Computed values

Crystal; Symmetry; Case; Theory; Remark; Formation energy [eV]
zinc-blende CdSe; F-43m; neutral Se vacancy, 32-atom cell, Se-rich; DFT-PBEsol; -; 2.86
Sb4SeTe5; P1; neutral Te-on-Sb antisite (site 3 of 4), 30-atom cell, from the pure elements; SevenNet-l3i5 (machine-learned potential); -; 0.57
wurtzite gallium monophosphide; -; neutral gallium vacancy (VGa), (0001) biaxial strain ε = -1.5%, 36-atom cell, P-rich limit; PET-OMat-S+D3(BJ) (machine-learned potential); -; 3.49
Cd2SeTe; P3m1; neutral Se-on-Te antisite, 36-atom cell, from the pure elements; DFT (LDA); doubtful: it includes the strain energy of another functional's geometry; -0.27
LiAuI4; P2_1/c; neutral iodine vacancy (VI) (2-fold site), 24-atom cell, chemical potentials of the pure elements; PBE+D4; doubtful: it includes the strain energy of another functional's geometry; 1.56
WMoS2Se2; P-6m2; neutral selenium antisite on the molybdenum site (SeMo), 24-atom cell, chemical potentials of the pure elements; DFT-PBE; doubtful: it includes the strain energy of another functional's geometry; 5.61
Ge3Si; Cm; neutral Ge vacancy (site 6 of 9), 36-atom cell, Ge-rich; DFT (LDA); doubtful: it includes the strain energy of another functional's geometry; 2.30
Ta2O5; Cmmm; neutral O vacancy (site 1 of 3), 28-atom cell, Ta-rich; MACE-MPA-0 (machine-learned potential); -; 0.87
GeSiCSn; R3m; neutral tin vacancy (VSn), 28-atom cell, chemical potentials of the pure elements; PET-OMat-S (machine-learned potential); -; 3.60
Sc2Au2SnGe; P-4m2; neutral Sc vacancy (site 1 of 2), 24-atom cell, from the pure elements; r²SCAN+D3(BJ); doubtful; 3.75
diarsenic trisulfide (As2S3); C2/m; neutral arsenic vacancy (VAs) (6-fold site), supercell size: 30 atoms, chemical potential limit: As-rich; PBE+D3; doubtful: it includes the strain energy of another functional's geometry; 2.32
NaSi2; P4_132; neutral sodium antisite on the silicon site (NaSi), supercell size: 24 atoms, chemical potential limit: Na-rich; DFT (LDA); doubtful: it includes the strain energy of another functional's geometry; 1.05
Co3PdSi4; R3; neutral Co-on-Pd antisite, 32-atom cell, from the pure elements; DFT (LDA); doubtful: it includes the strain energy of another functional's geometry; -0.99
La3Al11; C2/m; neutral aluminum vacancy (VAl) (12-fold site), supercell size: 28 atoms, chemical potential limit: La-rich; DFT-PBEsol; -; 0.87
ordered Ge0.5Si0.5O2; C222_1; neutral oxygen vacancy (VO) (site 1 of 2), 24-atom cell, chemical potentials of the pure elements; DFT-PBE; -; 3.70
GaAlSb2; P3m1; neutral He interstitial, 36-atom cell, from the pure elements; DFT-PBEsol; -; 0.38